Simulation summary

r²SCAN predicts that Pt4NiV [Cmmm, orthorhombic] has an average volume per atom of 14 A^3/atom. r²SCAN+rVV10 gives C10H5BrCl2N2 [P21] a Br 4p electron count per atom (filled states) of 5.0, an occupied Br 4p band center relative to the valence band maximum of -2.07 eV, a Cl 3p electron count per atom (filled states) of 5.0 and an occupied Cl 3p band center relative to the valence band maximum of -2.71 eV. r²SCAN+U predicts that Mg3V4P6O24 [P-1, triclinic] has a first-order pressure coefficient of the electronic gap of 1.2 meV/GPa, a calculated volumetric deformation potential of the energy gap of -0.16 eV, a calculated slope of the minimum direct gap vs. ln(V/V0) of -0.14 eV, a logarithmic derivative of the magnetic moment with respect to volume of 0.12 and a B of 129 GPa. r²SCAN predicts that Au5Pd7 [C2/m, monoclinic] has a Pd-4d N(EF) per eV per Pd atom of 1.42 and an Au-5d N(EF) per eV per Au atom of 0.23. r²SCAN predicts that HfZrFe2 [P4/mmm] has a lightness (L*) of 77, a CIELAB a* (+ red, − green) of 1, a b* coordinate in CIELAB colour space of 1 and a chroma in the CIE L*a*b* colour space of 2. r²SCAN + spin-orbit coupling gives Bi4Sb2S9 [C2/c, monoclinic] a SOC-induced valence-band spin splitting of 0.00 meV, a valence-band spin-splitting strength αv of 0.00 eV Å, a spin splitting of the conduction band of 0.00 meV and a conduction-band spin-splitting coefficient α of 0.00 eV Å. r²SCAN gives AuTa3 [P4/mmm, tetragonal] a Ta-5d N(EF) per eV per Ta atom of 0.83 and an Au-5d N(EF) per eV per Au atom of 0.19. r²SCAN+U gives LaMnO3 [Pm-3m] an interband part of Im ε(ω) at a photon energy of 3 eV of 0.30 and an interband part of Im ε(ω) at a photon energy of 5 eV of 3.8.